First-principles data

Crystal  Symmetry  Functional  Result
Hf5Mo3O19  P-1  r²SCAN  formation energy -3.00 eV per atom
Ba4Cu5Ag  P21/m  r²SCAN  formation energy -0.03 eV per atom
Zn₄₇Cr₁₅Sn₂N₆₄  Cm  r²SCAN  formation energy -0.24 eV per atom
SrW₄Re₂N₉  Amm2  r²SCAN  bulk modulus 188 GPa